DFT results

| compound | case | functional | C-H bond length in the transition state (breaking bond) [Å] | ν_imag of the transition state (magnitude, slab frozen) [cm^-1] | q_Bader(ads) at the TS [e] | ZPE difference between transition state and initial state [eV] |
|---|---|---|---|---|---|---|
| formation of CH₃CHOH* and H* from CH₃CH₂OH* on the Ru(0001) slab with EtCp preadsorbed at a surface density of 1.9 nm⁻² | 1.59 nm² cell | rev-vdW-DF2 | 1.49 | 947 | -0.18 | -0.18 |